| Crystal | Symmetry | System | Functional | Result |
|---|---|---|---|---|
| Mg2Cu3P | No. 194 | As_P, 1 in 6 | PBEsol | density of electronic states g(E) within roughly 0.4 eV on either side of the Fermi level 0.238 states/eV per atom |
| Zr2Pd4ZnAl | No. 164 | - | HSE06 | density of electronic states g(E) within roughly 0.2 eV on either side of the Fermi level 0.541 states/eV per atom |
| NbCuTe2 | No. 11 | - | r2SCAN+SOC | density of electronic states g(E) within roughly 0.2 eV on either side of the Fermi level 0.310 states/eV per atom |
| HfZrPd2Cu2Al2 | No. 115 | neutral Al_Cu, 32-atom cell | vdW-DF2 | density of electronic states g(E) within roughly 0.4 eV on either side of the Fermi level 0.338 states/eV per atom |